DFT results

- Mg2Au2Ag3 (space group C2/m), (100) surface, 13.2 Å film: PET-OMAD-S (machine-learned potential) surface energy σ 1.21 J m⁻²
- cesium thallium bromide (CsTlBr2) (space group R-3m, No. 166): HSE06 hybrid DFT theoretical widest band gap in the vicinity of the Fermi level 4.121 eV, theoretical ε(lowest unoccupied) − ε(highest occupied) 4.121 eV
- Mg-Y-Au-Zn compound MgYAu2Zn2 (space group P-3m1, No. 164): DFT (PBEsol) formation enthalpy -0.57 eV/atom
- lanthanum gold silicide (LaAuSi) (space group P-6m2, No. 187), Y substitutional on La (YLa), 1-in-8 replacement: r2SCAN meta-GGA mean density of states in a window of roughly ±0.4 eV centred on EF 0.561 states/eV per atom
- hafnium molybdenum silicide (HfMoSi) (space group P-62m, No. 189), (10-10) face, thickness t = 12.1 Å: HSE06 hybrid DFT theoretical Eg 0.00 eV
- Ba-Ag-Cu compound Ba4Ag3Cu (space group Pmm2, No. 25), neutral C in an interstitial position (C_i), supercell of 32 atoms: r2SCAN meta-GGA mean density of states in a window of roughly ±0.4 eV centred on EF 0.689 states/eV per atom
- La2Ir4AsP3 (space group P-4m2, No. 115), neutral Ir-site vacancy (VIr) (site 3 of 3), supercell of 30 atoms: r2SCAN meta-GGA mean density of states in a window of roughly ±0.4 eV centred on EF 0.458 states/eV per atom
- AuSnBi2 (space group Pmmn), (100) surface, 7.8 Å film: optB88-vdW (remark: doubtful) mean density of states in a window of roughly ±0.2 eV centred on EF 0.588 states/eV per atom
- Nb-Ir compound NbIr3 (space group Pm-3m, No. 221), Ta substitutional on Ir (TaIr), 1-in-24 replacement: BEEF-vdW (remark: doubtful: it includes the strain energy of another functional's geometry) energy of substitution 0.55 eV
- iron aluminum silicide (Fe5Al4Si) (space group P4/mmm, No. 123), (110) face, thickness t = 8.0 Å: DFT (PBEsol) magnetization M 0.55 μB per atom
- Mg-Pd compound MgPd2 (space group Pnma, No. 62), (001) face, thickness t = 8.1 Å: MGGAC WF 4.08 eV
- Sn3Si8C3 (space group Cm), Ga substituting for Sn (site 2 of 3), 1 in 9: DFT-LDA (remark: doubtful: the cells may differ in a second way, such as a distortion that only some of them made, so their differences needn't come from the stated change) mean density of states in a window of roughly ±0.4 eV centred on EF 0.192 states/eV per atom
- LaPd7 (space group Fm-3m): r2SCAN meta-GGA a 8.098 angstrom
- titanium tin platinum selenide (TiSn2Pt2Se10) (space group C2/m, No. 12), sheet, 2-layer: optPBE-vdW ionization energy 5.72 eV
- (110) Ga2NP surface (space group Pmc2_1, No. 26), thickness t = 12.1 Å: HSE06 hybrid DFT theoretical minimum direct energy gap 2.027 eV
- iron gallium sulfide (Fe2Ga2S5) (space group P-3m1, No. 164): HSE06 hybrid DFT (remark: not the ground state) maximum local spin moment 3.595 μ_B